DFT results

We ran r2SCAN+rVV10 on the etch step *AlF + HCl(g) → *AlF-Cl + H (on 1 O) (HCl splitting its H-Cl bond) on amorphous Al2O3 with 7.2 F per nm² (at a site with one Al that starts bonded to F at 1.78, O at 1.80, O at 1.88, O at 1.88 and O at 1.88 Å, 1.11 nm² cell) (remark: one patch of a glass that a learned potential made; one site of one small amorphous model; the surface is metastable, as it has a lower form) and found that its Al-Cl distance at the transition state (a bond that the reaction forms) is 2.42 Å, its scissile Cl–H bond length in the transition structure is 1.45 Å and its lower bound on the imaginary frequency of the transition state is 505 cm⁻¹.
We ran r2SCAN+rVV10 on the etch step *AlCl2 + *Cl → AlCl3(g) (the Al is an adatom, and takes Cl from the terrace) on Al(111) with 5.4 Cl/nm² on the terrace (A = 1.10 nm² per surface cell) and found that its aluminum-chlorine distance in the transition-state geometry, for the bond that forms is 2.85 Å, its r(Al-Cl) at the TS, bond broken is 2.27 Å and its lower bound on the imaginary frequency of the transition state is 100 cm⁻¹.
We ran r2SCAN+rVV10 on the etch step *AlF2 + HCl(g) → *AlF2-Cl + H (on 1 N) (HCl splitting its H-Cl bond) on AlN(0001), with three F for every four top Al atoms (A = 1.00 nm² per surface cell) (remark: the polar slab has an unscreened field; the saddle covers only a later part of the step) and found that its aluminum-chlorine distance in the transition-state geometry, for the bond that forms is 2.23 Å, its r(Cl-H) at the TS, bond broken is 1.51 Å and its lower bound on the imaginary frequency of the transition state is 890 cm⁻¹.